Formula & Symmetry & Theory & K_0 [GPa] \\
\hline
SrMnIn3 & Pm-3m, No. 221 & SevenNet-l3i5 (machine-learned potential) & 25 \\